Simulation summary

tetragonal KCaP (potassium calcium phosphide) [P4/nmm] by r2SCAN meta-GGA => cell volume per atom 27.0 Å^3/atom
tetragonal HfNb2N (hafnium niobium nitride) [P4/nmm] by HSE06 hybrid DFT => cell volume per atom 15.0 Å^3/atom
MgAgCl3 [R-3], +1.5% biaxial strain in the (0001) plane by r2SCAN meta-GGA => cell volume per atom 22.6 Å^3/atom
orthorhombic ordered Ta1.5Nb2.5Au [Amm2] by PET-MAD-S 1.6 (machine-learned potential) => cell volume per atom 17.9 Å^3/atom
tetragonal Nb-Ta-Mo compound Nb4TaMo3 [P4/mmm] by r2SCAN meta-GGA => cell volume per atom 17.0 Å^3/atom
tetragonal Hf2Ti2BiSb (hafnium titanium bismuth antimonide) [I4mm] by OFR2 => cell volume per atom 20.3 Å^3/atom
orthorhombic Ta-Rh compound TaRh2 [Cmmm] by PET-OMAD-S (machine-learned potential) => cell volume per atom 14.7 Å^3/atom
monoclinic Cs2K3LiF6 (cesium potassium lithium fluoride) [C2] by PET-MAD-S 1.6 (machine-learned potential) => cell volume per atom 20.5 Å^3/atom